When BaAgSeF (P4/nmm) is calculated with r2SCANh, the total magnetic moment per atom is 0.00 μB per atom. When TaMnCo2B6 (Amm2) (no spin) is calculated with r2SCAN, the ΔEf is -0.31 eV atom⁻¹.